* β-Si₃N₄(0001) with surface densities of 6.0 nm⁻² for NH₂ and 6.0 nm⁻² for NH, band of the rock of NH2 bonded to Si (3 modes per cell) at the reacting site before the step N-H* + Si(nPr)Cl3 → N-Si(nPr)Cl2* + HCl, 1.5 nm² per periodic cell: r2SCAN+rVV10 (remark: not checked against measurements) integrated IR absorption intensity per cell, polarised along the surface normal 3.6 km/mol
* a-SiO₂ surface at a coverage of 4.1 OH/nm², band of the Si-O stretch of O bonded to Hf and Si (mixed with the Si-O stretch of OH bonded to Si; the higher in wavenumber of 2 such; one mode per cell) at the reacting site after the step O-H* + O-Hf(C5H5)(NMe2)2* → (O)2Hf(C5H5)(NMe2)* + HNMe2 (earlier: HfCp(NMe2)3 binds at O-H and loses NMe2 as HNMe2), 1.5 nm² per periodic cell: rev-vdW-DF2 (remark: not checked against measurements; one small patch, and a learned potential made the glass; the product may have lower forms) integrated IR absorption intensity per cell, polarised along the surface normal 440 km/mol
* Si (001) (2×1 phase, H-capped elsewhere), band of the antisymmetric B-H stretch of BH2 bonded to two Si (one mode per cell) at the reacting site after the step BH3(g) → BH2* + H* (at neighbouring atoms of two dimers in one row (bare Si and bare Si)), 2.4 nm² per periodic cell: rev-vdW-DF2 (remark: not checked against measurements; the product may have lower forms) integrated IR absorption intensity per cell, polarised along the surface normal 6.6 km/mol